C4H5DyN2O7S (space group P2_1/c) by r2SCAN+rVV10 => shear modulus 20.9 GPa, Young's modulus 54.0 GPa, Poisson ratio 0.29, density 3.18 g/cm³, hydrostatic bulk modulus 41.5 GPa, universal anisotropy index 2.4
CrCo2Zn (space group P4/mmm) by r2SCAN => shear modulus 78.6 GPa, Young's modulus 199 GPa, Poisson ratio 0.27, density 8.32 g/cm³, hydrostatic bulk modulus 142 GPa, universal anisotropy index 3.5
TaMnFeSn (space group F-43m) by r2SCAN => shear modulus 81.4 GPa, Young's modulus 206 GPa, Poisson ratio 0.26, density 11.2 g/cm³, hydrostatic bulk modulus 145 GPa, universal anisotropy index 0.52
Ba<sub>2</sub>Zn<sub>2</sub>Sb<sub>2</sub>O (space group P6<sub>3</sub>/mmc, no. 194) by r2SCAN+rVV10 => shear modulus 34.8 GPa, Young's modulus 85.5 GPa, Poisson ratio 0.23, density 6.06 g/cm³, hydrostatic bulk modulus 52.0 GPa, universal anisotropy index 0.13
Sb<sub>2</sub>TeSe<sub>2</sub> (space group R3m, no. 160) by r2SCAN+rVV10 => shear modulus 20.9 GPa, Young's modulus 52.0 GPa, Poisson ratio 0.24, density 6.05 g/cm³, hydrostatic bulk modulus 30.7 GPa, universal anisotropy index 1.6
Sc<sub>2</sub>NiB<sub>6</sub> (scandium nickel boride) (space group Pbam, no. 55) by r2SCAN => shear modulus 171 GPa, Young's modulus 404 GPa, Poisson ratio 0.18, density 4.30 g/cm³, hydrostatic bulk modulus 206 GPa, universal anisotropy index 0.29
Sc<sub>5</sub>Co<sub>2</sub>PtIn<sub>2</sub> intermetallic (space group P4/mbm, no. 127) by r2SCAN => shear modulus 34.8 GPa, Young's modulus 92.6 GPa, Poisson ratio 0.33, density 6.67 g/cm³, hydrostatic bulk modulus 92.1 GPa, universal anisotropy index 1.3
C<sub>2</sub>H<sub>14</sub>B<sub>2</sub>N<sub>2</sub> (space group P2<sub>1</sub>/c, no. 14) by r2SCAN+rVV10 => shear modulus 5.0 GPa, Young's modulus 12.9 GPa, Poisson ratio 0.29, density 0.93 g/cm³, hydrostatic bulk modulus 9.8 GPa, universal anisotropy index 1.1
Ir2Ga9 (space group Pc) by r2SCAN => shear modulus 60.3 GPa, Young's modulus 153 GPa, Poisson ratio 0.27, density 9.32 g/cm³, hydrostatic bulk modulus 108 GPa, universal anisotropy index 0.36
SrNi<sub>2</sub>B<sub>2</sub>C (space group I4/mmm, no. 139) by r2SCAN => shear modulus 72.3 GPa, Young's modulus 187 GPa, Poisson ratio 0.29, density 5.72 g/cm³, hydrostatic bulk modulus 151 GPa, universal anisotropy index 0.13
Pb<sub>2</sub>HgCrO<sub>6</sub> (lead mercury chromium oxide) (space group P-1, no. 2) by r2SCAN+rVV10 => shear modulus 12.8 GPa, Young's modulus 34.0 GPa, Poisson ratio 0.33, density 7.75 g/cm³, hydrostatic bulk modulus 24.5 GPa, universal anisotropy index 14
Sc<sub>3</sub>Hf<sub>2</sub>Co<sub>2</sub> intermetallic (space group C2/m, no. 12) by r2SCAN => shear modulus 41.2 GPa, Young's modulus 107 GPa, Poisson ratio 0.30, density 7.53 g/cm³, hydrostatic bulk modulus 86.7 GPa, universal anisotropy index 0.16
In (space group P6<sub>3</sub>/mmc, no. 194) by r2SCAN => shear modulus 3.8 GPa, Young's modulus 11.2 GPa, Poisson ratio 0.46, density 7.25 g/cm³, hydrostatic bulk modulus 41.7 GPa, universal anisotropy index 0.90; vs experimental value: In (A6 (tetragonal), I4/mmm): shear modulus 3.63 GPa; In (body-centered tetragonal, I4/mmm): Poisson's ratio 0.441 (293 K); In (distorted ccp, I4/mmm): density 7.31 g/cm³; In (fct, I4/mmm): bulk modulus 41.1 GPa; In (tetragonal, I4/mmm): Young's modulus 10.5 GPa
Pr<sub>2</sub>HfS<sub>5</sub> (praseodymium hafnium sulfide) (space group Pnma, no. 62) by r2SCAN => shear modulus 42.9 GPa, Young's modulus 110 GPa, Poisson ratio 0.28, density 5.93 g/cm³, hydrostatic bulk modulus 79.1 GPa, universal anisotropy index 0.58
Tb<sub>2</sub>OsB<sub>6</sub> (terbium osmium boride) (space group Pbam, no. 55) by r2SCAN => shear modulus 197 GPa, Young's modulus 453 GPa, Poisson ratio 0.15, density 9.79 g/cm³, hydrostatic bulk modulus 216 GPa, universal anisotropy index 0.05
rock-salt YAs (space group Fm-3m, no. 225) by r2SCAN => shear modulus 57.6 GPa, Young's modulus 140 GPa, Poisson ratio 0.21, density 5.51 g/cm³, hydrostatic bulk modulus 81.8 GPa, universal anisotropy index 0.42; vs experimental value: density 5.59 g/cm³ (298 K)